[SevenNet-l3i5 (machine-learned potential)] CoFeBaP2 (I-4m2), neutral v_Co, supercell size: 25 atoms, reference: pure elements: formation energy = 1.43 eV
[PET-OMat-S (machine-learned potential)] Ti2VPd9 (P4/mmm), neutral Pd vacancy (site 4 of 4), 48-atom cell, from the pure elements: formation energy = 2.11 eV